DFT results

| compound | case | functional | remark | change in adsorption energy from the clean surface (positive if weaker) [eV] |
|---|---|---|---|---|
| Ru(acac)2(CO)2 adsorbed on Ru(0001) precovered with 15.7 Si per nm² | 1.59 nm² cell, acac: acetylacetonate | rev-vdW-DF2 | this method missed its lab check on clean surfaces; the search may have missed a lower arrangement of the layer; it binds differently on the clean surface | 2.02 |